Relaxed structures from a DFT study of Cu on Zr's site at the coherent twin boundary through the cations on (111) in ZrN (Fm-3m)

They can include metastable forms and reference structures, such as a clean host or a free molecule. Learned potentials proposed many of the starting structures, and made any amorphous part.

A guest at one site (CuN126Zr125), relaxed in r2SCAN:
252
Lattice="9.7285 0 0 -4.8643 8.4252 0 0 0 37.2119" pbc="T T T"
Cu 1.621 0.936 0.772
Zr 1.621 6.553 1.248
Zr 4.822 0.941 1.292
Zr 8.15 0.941 1.292
Zr 0.017 3.705 1.292
Zr 3.226 3.705 1.292
Zr 6.486 3.745 1.279
Zr -1.647 6.587 1.292
Zr 4.89 6.587 1.292
N -0.04 1.896 2.636
N 3.283 1.896 2.636
N 6.486 1.862 2.571
N -1.612 4.686 2.571
N 1.621 4.682 2.584
N 4.855 4.686 2.571
N -3.243 7.442 2.636
N 0.001 7.488 2.584
N 3.242 7.488 2.584
Zr 0.032 0.018 3.856
Zr 3.211 0.018 3.856
Zr 1.621 2.772 3.856
Zr 4.916 2.838 3.938
Zr 8.055 2.838 3.938
Zr 0.002 5.618 3.899
Zr 3.241 5.618 3.899
Zr 6.486 5.557 3.938
Zr 1.621 8.423 3.899
N 1.621 0.936 5.25
N 4.849 0.928 5.248
N 8.122 0.928 5.248
N 0.014 3.736 5.248
N 3.229 3.736 5.248
N -1.622 6.57 5.248
N 4.865 6.57 5.248
N 6.486 3.745 5.315
N 1.621 6.553 5.252
Zr 0.001 1.872 6.567
Zr 3.242 1.872 6.567
Zr 6.486 1.886 6.567
Zr -1.633 4.674 6.567
Zr 1.621 4.689 6.569
Zr 4.876 4.674 6.567
Zr -3.243 7.491 6.567
Zr 0.007 7.485 6.569
Zr 3.236 7.485 6.569
N 0.001 0 7.837
N 3.242 0 7.837
N 6.486 0.001 7.842
N -1.617 2.806 7.848
N 1.621 2.808 7.837
N 4.86 2.806 7.848
N -3.243 5.621 7.848
N -0.001 5.616 7.842
N 3.243 5.616 7.842
Zr 1.621 0.936 9.244
Zr 4.864 0.935 9.243
Zr 8.108 0.935 9.243
Zr 0.001 3.745 9.243
Zr 3.241 3.745 9.243
Zr -1.621 6.554 9.243
Zr 1.621 6.553 9.248
Zr 4.863 6.554 9.243
Zr 6.486 3.745 9.254
N 3.244 -0.001 10.647
N 6.486 0 10.647
N 9.727 -0.001 10.647
N -1.62 2.807 10.649
N 1.621 2.81 10.647
N 4.862 2.807 10.649
N -3.243 5.619 10.649
N 0 5.617 10.647
N 3.243 5.617 10.647
Zr 0 1.872 11.928
Zr 3.243 1.872 11.928
Zr 6.486 1.872 11.93
Zr -1.621 4.681 11.93
Zr 1.621 4.681 11.933
Zr 4.864 4.681 11.93
Zr -3.243 7.489 11.928
Zr 0 7.489 11.933
Zr 3.242 7.489 11.933
N 1.621 0.936 13.235
N 4.864 0.938 13.237
N 8.107 0.938 13.237
N -0.001 3.744 13.237
N 3.244 3.744 13.237
N 6.486 3.745 13.236
N -1.623 6.552 13.237
N 1.621 6.553 13.236
N 4.866 6.552 13.237
Zr 0 0 14.587
Zr 3.242 0 14.587
Zr -1.621 2.808 14.588
Zr 1.621 2.808 14.587
Zr 4.864 2.808 14.588
Zr -3.243 5.617 14.588
Zr 0.001 5.618 14.587
Zr 3.242 5.618 14.587
Zr 1.621 8.424 14.587
N 0 1.872 15.91
N 3.243 1.872 15.91
N 6.486 1.872 15.91
N -1.621 4.681 15.91
N 1.621 4.68 15.911
N 4.864 4.681 15.91
N -3.243 7.489 15.91
N 0 7.489 15.911
N 3.243 7.489 15.911
Zr 1.621 0.936 17.222
Zr 4.865 0.937 17.223
Zr 8.106 0.937 17.223
Zr -0.001 3.745 17.223
Zr 3.244 3.745 17.223
Zr 6.486 3.745 17.222
Zr -1.621 6.552 17.223
Zr 1.621 6.553 17.223
Zr 4.864 6.552 17.223
N 0 0 18.55
N 3.243 0 18.55
N 1.621 2.808 18.55
N 6.486 -0.001 18.551
N -1.622 2.809 18.551
N 4.865 2.809 18.551
N -3.243 5.616 18.551
N 0 5.617 18.551
N 3.242 5.617 18.551
Zr 0.001 1.872 19.879
Zr 3.242 1.872 19.879
Zr 6.486 1.873 19.879
Zr -1.622 4.68 19.879
Zr 1.621 4.68 19.879
Zr 4.865 4.68 19.879
Zr -3.243 7.49 19.879
Zr -0.001 7.489 19.879
Zr 3.244 7.489 19.879
N 1.621 0.936 21.193
N 4.865 0.936 21.193
N 8.107 0.936 21.193
N 0 3.745 21.193
N 3.243 3.745 21.193
N 6.486 3.745 21.193
N -1.621 6.553 21.193
N 1.621 6.553 21.193
N 4.864 6.553 21.193
Zr 0 0 22.514
Zr 3.243 0 22.514
Zr 6.486 0.001 22.514
Zr -1.621 2.808 22.514
Zr 1.621 2.808 22.514
Zr 4.864 2.808 22.514
Zr -3.243 5.617 22.514
Zr 0 5.616 22.514
Zr 3.243 5.616 22.514
N 0 1.872 23.865
N 3.243 1.872 23.865
N 6.486 1.873 23.865
N -1.622 4.68 23.865
N 1.621 4.681 23.865
N 4.865 4.68 23.865
N -3.243 7.489 23.865
N 0 7.489 23.865
N 3.242 7.489 23.865
Zr 1.621 0.936 25.172
Zr 4.864 0.937 25.173
Zr 8.107 0.937 25.173
Zr 0 3.744 25.173
Zr 3.243 3.744 25.173
Zr 6.486 3.745 25.173
Zr -1.622 6.553 25.173
Zr 1.621 6.553 25.171
Zr 4.865 6.553 25.173
N 0 0 26.455
N 3.243 0 26.455
N -1.62 2.808 26.454
N 1.621 2.809 26.455
N 4.863 2.808 26.454
N -3.243 5.618 26.454
N 0.001 5.618 26.455
N 3.242 5.618 26.455
N 1.621 8.424 26.455
Zr 0 1.872 27.857
Zr 3.243 1.872 27.857
Zr 6.486 1.873 27.857
Zr -1.622 4.681 27.857
Zr 1.621 4.681 27.857
Zr 4.865 4.681 27.857
Zr -3.243 7.489 27.857
Zr 0 7.489 27.857
Zr 3.243 7.489 27.857
N 3.244 -0.001 29.261
N 6.486 0.002 29.261
N 9.727 -0.001 29.261
N 1.621 2.81 29.261
N 4.866 2.809 29.256
N 8.105 2.809 29.256
N -0.001 5.616 29.261
N 3.244 5.616 29.261
N 6.486 5.615 29.256
Zr 1.621 0.936 30.538
Zr 4.863 0.942 30.535
Zr 8.108 0.942 30.535
Zr -0.005 3.741 30.535
Zr 3.247 3.741 30.535
Zr 6.486 3.745 30.548
Zr -1.627 6.551 30.535
Zr 1.621 6.553 30.521
Zr 4.87 6.551 30.535
N 0 1.872 31.849
N 3.243 1.872 31.849
N 6.486 1.865 31.841
N -1.615 4.684 31.841
N 1.621 4.685 31.841
N 4.858 4.684 31.841
N -3.243 7.489 31.849
N 0.003 7.487 31.841
N 3.239 7.487 31.841
Zr 0.003 0.002 33.202
Zr 3.239 0.002 33.202
Zr 6.486 0.006 33.205
Zr 1.621 2.804 33.202
Zr 4.87 2.812 33.196
Zr 8.101 2.812 33.196
Zr -0.005 5.614 33.205
Zr 3.248 5.614 33.205
Zr 6.486 5.61 33.196
N 1.621 0.936 34.526
N 4.852 0.94 34.526
N 8.119 0.94 34.526
N 0.003 3.732 34.526
N 3.24 3.732 34.526
N 6.486 3.745 34.533
N -1.631 6.561 34.526
N 1.621 6.553 34.485
N 4.873 6.561 34.526
Zr 0 1.872 35.84
Zr 3.243 1.872 35.84
Zr 6.486 1.863 35.836
Zr -1.613 4.685 35.836
Zr 1.621 4.712 35.795
Zr 4.856 4.685 35.836
Zr -3.243 7.489 35.84
Zr 0.027 7.473 35.795
Zr 3.215 7.473 35.795
N 1.621 2.861 37.136
N -1.576 8.399 37.136
N 4.818 8.399 37.136
N 6.486 0.008 37.169
N -1.619 2.807 37.164
N 4.862 2.807 37.164
N -3.243 5.619 37.164
N -0.007 5.613 37.169
N 3.25 5.613 37.169
